Simulation summary

formula	symmetry	case	theory	theoretical band gap [eV]
orthorhombic ZnAu2SiS4	Pmn2_1	-	r2SCAN+D4	1.82
I2Br	C2	+3% uniaxial strain along [010], other dimensions held	rVV10	0.97